r²SCAN predicts that BiI₆InK₂ (R3) has a CBM effective mass of 0.37 m_0. HSE predicts that LiBi$_{2}$NbO$_{6}$ (lithium bismuth niobium oxide) (R3, No. 146) has a CBM effective mass of 0.88 m_0. WC gives MgP$_{4}$O$_{8}$ (P$\bar{1}$, No. 2) (remark: doubtful) a CBM effective mass of 7.97 m_0. r²SCAN gives TlMgSbBr$_{6}$ (P312, No. 149) (under an applied pressure of 1 GPa) a CBM effective mass of 1.02 m_0. r²SCAN gives Ba2SrTi3O9 (Amm2) (-3% biaxial strain in the (010) plane) a CBM effective mass of 0.84 m_0. GGA-PBEsol predicts that LaSH (P-6m2) (at 3 GPa) has a CBM effective mass of 0.36 m_0. GGA-PBEsol predicts that CsBrCl$_{2}$ (P6$_{3}$/mmc, No. 194) has a CBM effective mass of 1.50 m_0. r²SCAN predicts that SiGe$_{7}$ (P$\bar{4}$m2, No. 115) (under an applied pressure of 6 GPa) has a CBM effective mass of 0.25 m_0. rev-vdW-DF2 predicts that SnGeO3 (R-3) (+2% uniaxial strain along [11-20]) (remark: doubtful) has a CBM effective mass of 0.89 m_0. r²SCAN gives BaCu$_{2}$O$_{2}$ (barium copper oxide) (I4$_{1}$/amd, No. 141) (under uniaxial strain of +2% in the [100] direction) a CBM effective mass of 0.37 m_0. r²SCAN predicts that 2H-LiTaS$_{2}$ (-1.5% [1$\bar{1}$00] uniaxial strain, lateral dimensions fixed) (remark: doubtful) has a CBM effective mass of 0.48 m_0. r²SCAN predicts that monoclinic ScOF (P2$_{1}$/c, No. 14) has a CBM effective mass of 2.59 m_0. GGA-PBEsol gives Al$_{2}$B$_{2}$P$_{3}$Sb (R3m, No. 160) a CBM effective mass of 0.36 m_0. HSE06+D3(BJ) gives C$_{4}$H$_{6}$N$_{4}$O$_{3}$S$_{2}$ (P$\bar{1}$, No. 2) (-1.5% equibiaxial strain in (100)) (remark: doubtful) a CBM effective mass of 3.06 m_0. r²SCAN gives Ag$_{2}$CdZn$_{3}$Ga$_{2}$S$_{8}$ (P1, No. 1) (under uniaxial strain of +3% in the [010] direction) a CBM effective mass of 0.18 m_0. BLYP predicts that Mg$_{2}$Zn$_{3}$O$_{5}$ (magnesium zinc oxide) (Imm2, No. 44) (-3% equibiaxial strain in (001)) has a CBM effective mass of 0.27 m_0. OFR2 gives SbOBr (P4/nmm, No. 129) (+4.5% equibiaxial strain in (001)) a CBM effective mass of 0.34 m_0. HSE predicts that Mg$_{2}$Cu$_{4}$SiGeS$_{6}$Se$_{2}$ (Cm, No. 8) (under an applied pressure of 5 GPa) has a CBM effective mass of 0.31 m_0. GGA-PBEsol gives Cl₃RbSr (R-3) a CBM effective mass of 0.44 m_0. r²SCAN+D3(BJ) gives C$_{8}$H$_{18}$N$_{2}$Se$_{4}$ (C2/m, No. 12) a CBM effective mass of 1.43 m_0. GLLB-SC gives beta-Li$_{3}$N (P6$_{3}$/mmc, No. 194) (applied [11$\bar{2}$0]–[1$\bar{1}$00] shear of +1.5%) a CBM effective mass of 0.43 m_0. r²SCAN+rVV10 predicts that CS$_{2}$ (P4$_{2}$/mnm, No. 136) (under an applied pressure of 0.5 GPa) (remark: doubtful) has a CBM effective mass of 1.03 m_0. rVV10 gives C$_{6}$H$_{8}$Al$_{2}$O$_{4}$ (P$\bar{1}$, No. 2) (under uniaxial strain of +1% in the [001] direction) a CBM effective mass of 0.81 m_0. rev-vdW-DF2 gives As2SSe2 (R-3m) a CBM effective mass of 0.11 m_0. r²SCAN gives MgZn6S6Se (R3m) (+2% biaxial strain in the (0001) plane, other dimensions held) a CBM effective mass of 0.19 m_0. rev-vdW-DF2 predicts that HfSn$_{2}$S$_{5}$Se (Cm, No. 8) (under an applied pressure of 1.5 GPa) has a CBM effective mass of 1.06 m_0. r²SCAN gives Al2In6P2Sb5As (Cm) a CBM effective mass of 0.05 m_0. HSE06+D3 predicts that TiS$_{3}$ (titanium sulfide) (P2$_{1}$/m, No. 11) (applied [010]–[001] shear of +3%) has a CBM effective mass of 0.73 m_0. r²SCAN gives Rb$_{2}$PbTe$_{2}$ (rubidium lead telluride) (Ibam, No. 72) (ε$_{biax}$ = +1.5% in the (001) plane, all other strains zero) (remark: doubtful) a CBM effective mass of 0.97 m_0. GGA-PBEsol predicts that Cs$_{2}$CuIrCl$_{6}$ (cesium copper iridium chloride) (Fm$\bar{3}$m, No. 225) (remark: doubtful: the gap is so narrow that the bands may be inverted) has a CBM effective mass of 0.37 m_0. r²SCAN predicts that GaAl$_{7}$P$_{2}$As$_{6}$ (Pm, No. 6) (ε$_{biax}$ = +2% in the (100) plane, all other strains zero) has a CBM effective mass of 0.22 m_0. r²SCAN+D3(BJ) gives C$_{10}$H$_{4}$Cl$_{5}$NO$_{2}$S (P$\bar{1}$, No. 2) (under uniaxial strain of -1% in the [001] direction) (remark: doubtful) a CBM effective mass of 4.85 m_0.